{"formula": "Al6WO12", "sg": "R-3", "xc": "DFT (PBEsol)", "atomic volume [Å³ per atom]": 9.1}